First-principles data

[r2SCAN+D3(BJ)] MgSn5O6 (space group P4mm), -1.5% biaxial strain in the (001) plane: elastic strain energy = 5.154 meV per atom, mean in-plane stress (negative in compression) = -3.059 GPa
[MACE-MPA-0+D3(BJ) (machine-learned potential)] 1T-HfS₂, biaxial ε∥ = -1.5%, (0001) plane: elastic strain energy = 5.730 meV per atom, mean in-plane stress (negative in compression) = -2.911 GPa